DFT results

HSE12 run on WTiO4 [I41md], (110) surface, 4.7 Å film (remark: doubtful: it includes the strain energy of another functional's geometry) finished: specific surface energy = 1.04 J/m^2
PBEsol run on ZrIr2Zn [Fm-3m], (110) surface, 8.9 Å film finished: specific surface energy = 2.12 J/m^2
PBEsol run on monoclinic CsZnI3(110) [C2/m], film 8.2 angstroms in thickness finished: specific surface energy = 0.08 J/m^2
HSE06 run on cubic SrSnF6(001) [Fm-3m], film 8.7 angstroms in thickness finished: specific surface energy = 0.28 J/m^2
HISS run on tetragonal Hf5Ru4Co(101) [P4/mmm], film 12.5 angstroms in thickness (remark: doubtful: it includes the strain energy of another functional's geometry) finished: specific surface energy = 2.93 J/m^2
r2SCAN run on tetragonal Rh4Zn3Sb(100) [I4/mmm], film 4.3 angstroms in thickness finished: specific surface energy = 1.63 J/m^2
PET-OMAD-S (machine-learned potential) run on cubic Ca2PdAu(110) [Fm-3m], film 7.5 angstroms in thickness finished: specific surface energy = 0.69 J/m^2
r2SCAN run on tetragonal TiNb(110) [P4/nmm], film 9.2 angstroms in thickness finished: specific surface energy = 2.03 J/m^2
mBEEF run on monoclinic Ag2HgSiSe3Te(010) [Cm], film 8.3 angstroms in thickness (remark: doubtful: it includes the strain energy of another functional's geometry) finished: specific surface energy = 0.16 J/m^2
PBEsol run on orthorhombic Sr2OTe(100) [Cmcm], film 10.6 angstroms in thickness finished: specific surface energy = 0.71 J/m^2
PBEsol run on tetragonal Mn4Fe2PtNi3(110) [P4mm], film 8.1 angstroms in thickness (remark: doubtful: the cells may be in different spin or electronic states, so their differences needn't come from the stated change) finished: specific surface energy = 2.23 J/m^2
r2SCAN run on orthorhombic MgCdHg3Te5(010) [Imm2], film 4.6 angstroms in thickness finished: specific surface energy = 0.18 J/m^2